First-principles data

## hexagonal BaPd$_{2}$Al$_{3}$ (P6/mmm)
PET-OMAD-S (machine-learned potential) results
lowest Γ-point phonon frequency excluding acoustic modes (imaginary reported as negative): 91.61 cm^-1

## trigonal HgF$_{2}$ (P3m1)
rVV10 results
lowest Γ-point phonon frequency excluding acoustic modes (imaginary reported as negative): 31.43 cm^-1

## tetragonal CaCu$_{2}$SiTe$_{4}$ (I$\bar{4}$2m)
LDA results
lowest Γ-point phonon frequency excluding acoustic modes (imaginary reported as negative): 14.32 cm^-1

## Ti8In (I4/mmm)
GGA-PBEsol results
lowest Γ-point phonon frequency excluding acoustic modes (imaginary reported as negative): 112.3 cm^-1